[r2SCAN with spin-orbit coupling in second variation] Fe3Bi (P63/mmc): μ_orb of the most magnetic atom (r2SCAN) = 0.074 μ_B
[r2SCAN with spin-orbit coupling in second variation] Fe4CoPd6Pt7 (Amm2): μ_orb of the most magnetic atom (r2SCAN) = 0.062 μ_B
[r2SCAN with spin-orbit coupling in second variation] MnFe2CoPt4 (P4/mmm): μ_orb of the most magnetic atom (r2SCAN) = 0.026 μ_B
[r2SCAN with spin-orbit coupling in second variation] Fe5CoGeP2 (Pm): μ_orb of the most magnetic atom (r2SCAN) = 0.046 μ_B